a-InGaZnO4 at a low density of 5.24 g/cm³ (free of defects) was studied in LAK on r2SCAN geometries (remark: such values missed their lab check; a learned potential made the glass), where its per-sample mean magnitude of the ¹⁷O nuclear quadrupole coupling constant C_Q, averaged across 8 quenched samples equals 3.77 MHz, its ¹⁷O ⟨abs(C_Q)⟩ (min over 8 quenched cells) equals 3.59 MHz, its ¹⁷O NMR quadrupolar coupling C_Q (mean absolute value, maximum over 8 melt-quench models) equals 3.92 MHz, its scatter (1σ) of the mean size of the quadrupole coupling C_Q of ¹⁷O (over 8 quenched samples) equals 0.11 MHz, its mean size of the quadrupole coupling C_Q of ⁶⁷Zn (mean over 8 quenched samples) equals 26.0 MHz and its mean size of the quadrupole coupling C_Q of ⁶⁷Zn (lowest of 8 quenched samples) equals 23.3 MHz.